Calculated properties

r2SCAN meta-GGA gives a missing zinc atom in zinc-blende ZnSe (F-43m) (total magnetization (μB): 1 for q = -1, 0 for q = -2) (remark: from an extrapolated curve; such barriers missed their lab check, and real ones can be far lower) a ΔEb for electron capture, q = -1 (classical, from potential energy curves along the configuration coordinate) of 1.61 eV and a classical barrier for hole capture at charge state -2 (configuration-coordinate diagram) of 0.41 eV.
r2SCAN meta-GGA gives a potassium interstitial defect in α-quartz silica (P3221) (total spin moment of 1 μB in the 0 charge state and 0 μB in the -1 charge state, with a metastable structure in the 0 charge state) (remark: one charge is never the lowest (negative U); the carrier moves to other atoms on the way, and a lower barrier may exist; such barriers missed their lab check, and real ones can be far lower) a classical barrier for hole capture at charge state -1 (configuration-coordinate diagram) of 1.68 eV and a ΔEb for h⁺ capture (Marcus), initial charge state -1 of 0.75 eV.
HSE06 hybrid DFT predicts that a nitrogen interstitial defect in HZO (HfZrO4) (Pc) (total magnetization (μB): 0 for q = -1, 1 for q = -2) (remark: one charge is never the lowest (negative U); the carrier changes its orbital on the way; the host also self-traps holes; such barriers missed their lab check, and real ones can be far lower) has a classical barrier for hole capture at charge state -2 (configuration-coordinate diagram) of 0.28 eV.
HSE06 hybrid DFT gives Cu on Zn's site next to a vacancy of Zn in wurtzite ZnO (P63mc) (net spin 3 μB at charge 0 and 2 μB at charge -1) (remark: a lower electronic state was found; the carrier changes its orbital on the way; from an extrapolated curve; such barriers missed their lab check, and real ones can be far lower) a ΔEb for electron capture, q = 0 (classical, from potential energy curves along the configuration coordinate) of 0.21 eV and a classical barrier for hole capture at charge state -1 (configuration-coordinate diagram) of 0.01 eV.
r2SCAN meta-GGA predicts that an oxygen interstitial defect next to a missing silicon atom in 4H-silicon carbide (Si_h site, net magnetic moment 1 μB when the charge is +1 and 0 μB when it is 0) (remark: the same atoms are lower as another defect; the spin is unsure; may be a broken-symmetry spin state; the carrier changes its orbital on the way; such barriers missed their lab check, and real ones can be far lower) has a classical barrier for hole capture at charge state 0 (configuration-coordinate diagram) of 0.00 eV.
DD-r²SCAN gives titanium incorporated on the hafnium sublattice next to magnesium incorporated on the hafnium sublattice in monoclinic hafnium oxide (total spin moment of 0 μB in the 0 charge state and 1 μB in the -1 charge state, with a metastable structure in the -1 charge state) (remark: one charge is never the lowest (negative U); from an extrapolated curve; such barriers missed their lab check, and real ones can be far lower) a ΔEb for electron capture, q = 0 (classical, from potential energy curves along the configuration coordinate) of 0.42 eV.
HSE06 hybrid DFT gives Sb on Y's site in cubic Y2O3 (Ia-3) (on the Y site with 6 O neighbours at a mean 2.28 Å, net spin 1 μB at charge +1 and 0 μB at charge 0) (remark: one charge is never the lowest (negative U); such barriers missed their lab check, and real ones can be far lower) a ΔEb for electron capture, q = +1 (classical, from potential energy curves along the configuration coordinate) of 0.62 eV and a ΔEb for e⁻ capture (Marcus), initial charge state +1 of 0.48 eV.
HISS predicts that ruthenium incorporated on the cadmium sublattice in sphalerite-type cadmium telluride (total spin moment of 1 μB in the +1 charge state and 2 μB in the 0 charge state, with a metastable structure in the 0 charge state) (remark: a lower electronic state was found; from an extrapolated curve; such barriers missed their lab check, and real ones can be far lower) has a ΔEb for electron capture, q = +1 (classical, from potential energy curves along the configuration coordinate) of 1.09 eV and a classical barrier for hole capture at charge state 0 (configuration-coordinate diagram) of 0.01 eV.
DD-r²SCAN predicts that a single vacancy next to silicon on a lattice site in carbon (C) (Fd-3m) (total magnetization (μB): 1 for q = +1, 2 for q = 0) (remark: the carrier changes its orbital on the way; from an extrapolated curve; such barriers missed their lab check, and real ones can be far lower) has a classical barrier for hole capture at charge state 0 (configuration-coordinate diagram) of 0.02 eV.
DD-r²SCAN predicts that La on Ca's site in CaF2 (Fm-3m) (net spin 1 μB at charge 0 and 0 μB at charge -1, in a metastable form at charge 0) (remark: such barriers missed their lab check, and real ones can be far lower) has a ΔEb for electron capture, q = 0 (classical, from potential energy curves along the configuration coordinate) of 0.08 eV and a ΔEb for e⁻ capture (Marcus), initial charge state 0 of 0.07 eV.
DD-r²SCAN gives niobium incorporated on the gallium sublattice in zinc-blende gallium phosphide (F-43m) (total magnetization (μB): 2 for q = 0, 1 for q = -1) (remark: the spin is unsure; from an extrapolated curve; such barriers missed their lab check, and real ones can be far lower) a ΔEb for electron capture, q = 0 (classical, from potential energy curves along the configuration coordinate) of 0.01 eV.
HSE06 hybrid DFT predicts that In on Ga's site next to a vacancy of Ga in wurtzite GaN (P63mc) (net spin 1 μB at charge -2 and 0 μB at charge -3) (remark: from an extrapolated curve; such barriers missed their lab check, and real ones can be far lower) has a classical barrier for hole capture at charge state -3 (configuration-coordinate diagram) of 2.15 eV.
r2SCAN meta-GGA predicts that nitrogen incorporated on the oxygen sublattice in rutile tin dioxide (total magnetization (μB): 2 for q = +3, 1 for q = +2) (remark: it has rearranged away from the named sites; one charge is never the lowest (negative U); one charge would lose its carrier to a band; such barriers missed their lab check, and real ones can be far lower) has a classical barrier for hole capture at charge state +2 (configuration-coordinate diagram) of 0.41 eV.
HISS predicts that Al on Ga's site next to a vacancy of O in beta-Ga2O3 (C2/m) (on the O site with 3 Ga neighbours at a mean 1.91 Å and the Ga site with 6 O neighbours at a mean 2.00 Å, net spin 0 μB at charge +2 and 1 μB at charge +1, in a metastable form at charge +2) (remark: one charge is never the lowest (negative U); the pair isn't bound at some charges; one vibration describes it poorly; from an extrapolated curve; such barriers missed their lab check, and real ones can be far lower) has a ΔEb for electron capture, q = +2 (classical, from potential energy curves along the configuration coordinate) of 0.08 eV and a ΔEb for e⁻ capture (Marcus), initial charge state +2 of 0.04 eV.
HSE06 hybrid DFT predicts that aluminum incorporated on the titanium sublattice in tetragonal strontium titanate (I4/mcm) (total magnetization (μB): 1 for q = 0, 0 for q = -1) (remark: one charge is never the lowest (negative U); depends on the cell's size; may include a distortion of the host itself; such barriers missed their lab check, and real ones can be far lower) has a ΔEb for electron capture, q = 0 (classical, from potential energy curves along the configuration coordinate) of 0.82 eV.
r2SCAN meta-GGA gives a missing arsenic atom next to boron incorporated on the gallium sublattice in zinc-blende gallium arsenide (F-43m) (total magnetization (μB): 0 for q = +3, 1 for q = +2) (remark: one charge is never the lowest (negative U); such barriers missed their lab check, and real ones can be far lower) a classical barrier for hole capture at charge state +2 (configuration-coordinate diagram) of 0.06 eV.
r2SCAN meta-GGA gives tellurium on a lattice site next to selenium on a lattice site in diamond cubic silicon (total magnetization (μB): 1 for q = +1, 0 for q = 0) (remark: depends on the cell's size; such barriers missed their lab check, and real ones can be far lower) a ΔEb for electron capture, q = +1 (classical, from potential energy curves along the configuration coordinate) of 0.13 eV and a ΔEb for e⁻ capture (Marcus), initial charge state +1 of 0.09 eV.
r2SCAN meta-GGA predicts that a nitrogen antisite on the boron site in h-boron nitride (total magnetization (μB): 0 for q = +2, 1 for q = +1) (remark: one charge would lose its carrier to a band; such barriers missed their lab check, and real ones can be far lower) has a classical barrier for hole capture at charge state +1 (configuration-coordinate diagram) of 0.16 eV and a ΔEb for h⁺ capture (Marcus), initial charge state +1 of 0.16 eV.
HSE06 hybrid DFT gives mercury incorporated on the germanium sublattice in rutile germanium dioxide (total magnetization (μB): 2 for q = 0, 1 for q = -1) (remark: from an extrapolated curve; such barriers missed their lab check, and real ones can be far lower) a ΔEb for electron capture, q = 0 (classical, from potential energy curves along the configuration coordinate) of 0.43 eV.
DD-r²SCAN predicts that Pd on Zr's site in monoclinic ZrO2 (P21/c) (net spin 1 μB at charge -1 and 0 μB at charge -2, in a metastable form at charge -2) (remark: a lower electronic state was found; such barriers missed their lab check, and real ones can be far lower) has a ΔEb for electron capture, q = -1 (classical, from potential energy curves along the configuration coordinate) of 0.47 eV and a ΔEb for e⁻ capture (Marcus), initial charge state -1 of 0.42 eV.
HISS gives a missing nitrogen atom next to carbon incorporated on the nitrogen sublattice in β-silicon nitride (P63/m) (N sites: CN = 3 to Si, d_avg = 1.73 Å, and CN = 3 to Si, d_avg = 1.74 Å, M = 1 μB (q = -1), 0 μB (q = -2), metastable at q = -2) (remark: the pair isn't bound at some charges; such barriers missed their lab check, and real ones can be far lower) a ΔEb for electron capture, q = -1 (classical, from potential energy curves along the configuration coordinate) of 0.34 eV, a ΔEb for e⁻ capture (Marcus), initial charge state -1 of 0.17 eV and a ΔEb for h⁺ capture (Marcus), initial charge state -2 of 2.19 eV.
DD-r²SCAN gives iridium incorporated on the aluminum sublattice in w-aluminum nitride (total magnetization (μB): 1 for q = +1, 2 for q = 0) (remark: from an extrapolated curve; such barriers missed their lab check, and real ones can be far lower) a classical barrier for hole capture at charge state 0 (configuration-coordinate diagram) of 1.39 eV.
HISS predicts that chromium incorporated on the boron sublattice in cubic boron arsenide (total magnetization (μB): 2 for q = +1, 3 for q = 0) (remark: may be a broken-symmetry spin state; from an extrapolated curve; such barriers missed their lab check, and real ones can be far lower) has a classical barrier for hole capture at charge state 0 (configuration-coordinate diagram) of 0.02 eV.
r2SCAN meta-GGA gives a hydrogen interstitial defect next to carbon incorporated on the silicon sublattice in zinc-blende SiGe (alloy with ordered site occupancy, spin-only moment 1 μ_B at charge state 0, 0 μ_B at charge state -1, higher-energy metastable configuration at charge state -1) (remark: the same atoms are lower as another defect; from an extrapolated curve; such barriers missed their lab check, and real ones can be far lower) a classical barrier for hole capture at charge state -1 (configuration-coordinate diagram) of 0.29 eV.